We ran DFT (r2SCAN) on Cr3GaMg2S8 in No. 166 and found that its root-mean-square displacement of Mg along one axis at 0 K is 0.056 Å, its root-mean-square displacement of Ga along one axis at 0 K is 0.045 Å, its root-mean-square displacement of Cr along one axis at 0 K is 0.042 Å and its root-mean-square displacement of S along one axis at 0 K is 0.049 Å.
We ran r2SCAN+SOC on p-type transport in Ca4CN4 in No. 62 and found that its Seebeck coefficient α for a doping density of 1e+18/cm³ at 600 K is 764 μV/K, its Seebeck coefficient α for a doping density of 1e+19/cm³ at 600 K is 566 μV/K, its Seebeck coefficient α for a doping density of 1e+20/cm³ at 600 K is 367 μV/K and its Seebeck coefficient α for a doping density of 1e+21/cm³ at 600 K is 169 μV/K.
When Nd4Na5Si4O16F in No. 82 is calculated with DFT (r2SCAN), the C11 is 149 GPa, the C12 is 83.3 GPa, the C13 is 71.5 GPa, the C33 is 166 GPa, the C44 is 50.5 GPa and the C66 is 36.9 GPa.
When Sr5CaSb4 in C2/m is calculated with r2SCAN+rVV10 (remark: has imaginary modes; without LO-TO splitting), the highest optical phonon frequency at Γ is 170 cm^-1.